crystal & symmetry & theory & density of states at the Fermi level [per eV per atom] \\
\hline
Sc8Ge3BiTe4 & R-3m & r2SCAN & 0.21 \\
CaY2Pt & Cmcm, #63 & r2SCAN & 0.91 \\
Pd8Au2As & P4/mmm & r2SCAN & 0.65 \\
YSc2ZrN4 & P2/m & r2SCAN & 0.15 \\
LaY2ZrN4 & P2/m, #10 & r2SCAN & 0.16 \\
Y6Pd2S & P21/c, #14 & r2SCAN & 0.86 \\
NiRh2Te4 & Fd-3m, #227 & r2SCAN & 0.34 \\
FeCo2Ni & P4/mmm, #123 & r2SCAN & 0.71 \\
Ni4GeP & Pnma, #62 & r2SCAN & 0.40 \\
Sc6RuAl3 & P21/m, #11 & r2SCAN & 0.57 \\
Cu2AgZn2 & P4/mbm, #127 & r2SCAN & 0.24 \\
La4Au2In5 & P2/m, #10 & r2SCAN & 0.74 \\